Simulation summary

Formula & Space group & System & Theory & Result \\
\hline
FeS2I & C2/m & +4.5% biaxial strain in the (001) plane & GAM & electronic density of states near the Fermi level (within about 0.4 eV) 1.012 states/eV per atom; maximum atom-resolved spin moment 2.469 μB \\
monoclinic WReS$_2$Te$_2$ & Cm, No. 8 & at 4 GPa & DFT-LDA & electronic density of states near the Fermi level (within about 0.4 eV) 0.225 states/eV per atom \\
rhombohedral Co$_3$Al$_2$Se$_6$ & R3, No. 146 & ++− spin pattern & DFT (PBEsol) & electronic density of states near the Fermi level (within about 0.4 eV) 0.677 states/eV per atom; spin polarization near the Fermi level -12.38 %; maximum atom-resolved spin moment 1.557 μB; E − E(parallel-spin start) -39.38 meV per Co atom \\
triclinic C₁₂H₁₆Cl₂AgN₄O₈ & P1̄, #2 & - & r2SCAN+D3(BJ) & electronic density of states near the Fermi level (within about 0.4 eV) 0.066 states/eV per atom \\
orthorhombic BaFePtP$_2$ & F222, No. 22 & ε_[110] = -4.5%, uniaxial & rev-vdW-DF2 & electronic density of states near the Fermi level (within about 0.4 eV) 0.644 states/eV per atom; maximum atom-resolved spin moment 0.000 μB \\
monoclinic Sc$_8$Pt$_4$Cu$_2$ZnCd & P2/m, No. 10 & (001) in-plane biaxial strain of -2.4%, no out-of-plane cell relaxation & r2SCAN meta-GGA & electronic density of states near the Fermi level (within about 0.4 eV) 0.563 states/eV per atom; average in-plane stress (tensile positive) -7.360 GPa \\
YMnC2 & Cmcm & spins up-down-up-down & HSEsol & electronic density of states near the Fermi level (within about 0.4 eV) 0.194 states/eV per atom; maximum atom-resolved spin moment 2.348 μB \\
trigonal GePbC$_2$ & P3m1, No. 156 & at 4 GPa & DFT-LDA & electronic density of states near the Fermi level (within about 0.4 eV) 0.119 states/eV per atom \\